DFT results

compound  symmetry  lab value  method  remark  result
delta-aluminium oxide hydroxide  Pmn2₁, orthorhombic  -  G0W0@r2SCAN, before the exciton  -  calculated fundamental gap from G0W0 without electron–hole interaction 9.40 eV
FeCoSe₃  Pmn2₁, orthorhombic  -  r2SCAN+rVV10  -  total magnetic moment per atom 0.21 μB/atom
Ti9Co8Sn3C6  P4/mmm  -  DFT-r2SCAN  -  volume 12.0 Å³ per atom
copper(II) diphosphate (Cu₂P₂O₇)  Fdd2, orthorhombic  -  DFT-r2SCAN  -  maximum spin polarization of the current over all directions 0.00 %; max. AM spin splitting 0.00 eV; average AM spin splitting 0.000 eV; stabilization energy of the best altermagnetic state over the best non-altermagnetic state -2.7 meV per magnetic atom
BaNiTiO4  I4/mmm  -  r2SCAN+U  -  largest site-resolved magnetic moment 1.64 μ_B; saturation magnetization 0.00 T; energy by which FM order is favored over the best competing order -104 meV per magnetic atom
SnSc₂Te₅  C2/m, monoclinic  -  r2SCAN+rVV10  -  crystallographic density Dx 5.67 g/cm³; decomposition energy (negative if stable) 50 meV per atom; cohesion energy 3.98 eV atom⁻¹; density of states at the Fermi energy 0.24 per eV per atom
AlGeSe (11-23)  P6₃mc, hexagonal  -  r2SCAN+rVV10  may be polar  surface energy per unit area 0.93 J m⁻²
Fe₅Mn  P6₃mc, hexagonal  -  DFT-r2SCAN  -  crystallographic density Dx 7.43 g/cm³; decomposition energy (negative if stable) 156 meV per atom; cohesion energy 4.27 eV atom⁻¹; density of states at the Fermi energy 0.81 per eV per atom
thorium ditelluride (ThTe₂)  P42₁2, tetragonal  -  DFT-HSE06  -  calculated bandgap 1.02 eV
SnGeC  P-1, triclinic  -  DFT-r2SCAN  -  total magnetic moment per atom 0.00 μB/atom
Ga3P4  Cmc21  -  r2SCAN+rVV10  -  crystallographic density Dx 4.02 g/cm³; decomposition energy (negative if stable) 52 meV per atom; cohesion energy 3.72 eV atom⁻¹; density of states at the Fermi energy 0.02 per eV per atom
V₂PdMgO₆  C2/c, monoclinic  -  r2SCAN+U  -  crystallographic density Dx 4.86 g/cm³; decomposition energy (negative if stable) 62 meV per atom
Nb₃Ti₂C  C2/m, monoclinic  -  DFT-r2SCAN  -  formation energy -0.31 eV atom⁻¹
orthorhombic lithium selenoindate  -  band gap = 2.86 eV (orthorhombic, direct)  DFT-HSE06  -  calculated bandgap 2.66 eV
Ru3Ge2  P21/m  -  DFT-r2SCAN  -  crystallographic density Dx 10.85 g/cm³; decomposition energy (negative if stable) 88 meV per atom; cohesion energy 5.46 eV atom⁻¹; density of states at the Fermi energy 0.53 per eV per atom
SnS3  P21/m  -  derived from the RPA on formation and cohesion (on r2SCAN's orbitals)  -  E_form(RPA) normalised by the number of S atoms -0.49 eV